Computed values

cubic Sr4H7F (#215); PBE+D3(BJ); CBM effective mass 0.56 mₑ
Cs7KF8 (Fm-3m); optB88-vdW; CBM effective mass 0.41 mₑ
NaLiTaNbO6 (R3); PBEsol (remark: doubtful); CBM effective mass 2.19 mₑ
monoclinic GaScAl2Mg6O12 (#6); RPBE; CBM effective mass 0.35 mₑ
monoclinic Fe2SbAsS2 (#4); PBE (remark: doubtful); CBM effective mass 1.02 mₑ
tetragonal Sn2TiZrBa4O12 (#139); PBEsol; CBM effective mass 0.31 mₑ
monoclinic Se2S (#5); PBE+D3(BJ); CBM effective mass 0.20 mₑ
triclinic Li4Si3GeO10 (#1); WC; CBM effective mass 0.63 mₑ
Be4Zn6Se3STe6 (Pm); revPBE; CBM effective mass 0.15 mₑ
monoclinic AlGa4As2PSb2 (#8); LDA; CBM effective mass 0.05 mₑ
rhombohedral Hf3S5Se (#146); PBEsol; CBM effective mass 0.55 mₑ
tetragonal SrBa3Li2Na2H12 (#115); PBE; CBM effective mass 0.40 mₑ
monoclinic CdHgBr4 (cadmium mercury bromide) (#12), two-dimensional structure, 1 monolayer; PBE+D3(BJ); CBM effective mass 0.47 mₑ
trigonal GaInSSe (#156), two-dimensional structure, 1 monolayer; PBE+D3(BJ); CBM effective mass 0.20 mₑ
rhombohedral GeBiSbTe4 (#160); vdW-DF (remark: doubtful: the gap is so narrow that the bands may be inverted); CBM effective mass 0.19 mₑ
cubic KRbHfCl6 (potassium rubidium hafnium chloride) (#216); r2SCAN (remark: doubtful); CBM effective mass 1.60 mₑ
monoclinic AlGa2In2As2P3 (#8); PBEsol; CBM effective mass 0.07 mₑ
monoclinic Ag4K2Cl4IBr (#6); PW91; CBM effective mass 0.44 mₑ
corundum-type In2O3 (R-3c); LDA; CBM effective mass 0.13 mₑ; vs experiment: In2O3 (cubic, Ia-3): electron mass 0.3 m_e
orthorhombic Sn2Pt3PdTi4Si2 (#35); PBEsol; CBM effective mass 1.25 mₑ
Pb3ZrHfSnO9 (Cm); PBE (remark: doubtful); CBM effective mass 0.38 mₑ
triclinic H5As3O10 (#2), two-dimensional structure, 2L; PBEsol+D3(BJ); CBM effective mass 0.68 mₑ
hexagonal InGaTe2 (indium gallium telluride) (#187); r²SCAN+D3(BJ); CBM effective mass 0.27 mₑ
3R-WS2 (#160), two-dimensional structure, 1 monolayer; LDA; CBM effective mass 0.29 mₑ
hexagonal AgCuAl2O4 (silver copper aluminum oxide) (#187); vdW-DF-cx; CBM effective mass 0.64 mₑ
rhombohedral InAlO3 (indium aluminum oxide) (#155); PBEsol; CBM effective mass 0.26 mₑ
PtSeTe, two-dimensional structure; PBE; CBM effective mass 0.94 mₑ
triclinic Hf2SiGeO8 (#2); LDA; CBM effective mass 0.78 mₑ
trigonal MoSeTe (#164), two-dimensional structure, 4L; r²SCAN+D3(BJ); CBM effective mass 0.59 mₑ
triclinic Al4B2P5N (#1); PBEsol+D3; CBM effective mass 0.47 mₑ
Co2SbAsS2 (P21); PBEsol (remark: doubtful); CBM effective mass 3.91 mₑ
trigonal ZnI2O6 (#143); PBEsol+D3; CBM effective mass 0.78 mₑ